DFT results

We ran r²SCAN+U on LiCoP3O9 (space group P2_1, monoclinic) and found that its calculated minimum direct band gap is 3.78 eV.
We ran r²SCAN+U on Mg5Ni2O8 (space group Immm, orthorhombic) and found that its calculated Eg is 1.30 eV.
When CsMnPdF6 (space group P4_1, tetragonal) is calculated with r²SCAN+rVV10, the formation energy per atom is -2.48 eV per atom.
We ran DFT (r2SCAN) on Ca2SiP4 (space group I-42d, tetragonal) and found that its net magnetic moment μ is 0.00 μB/atom.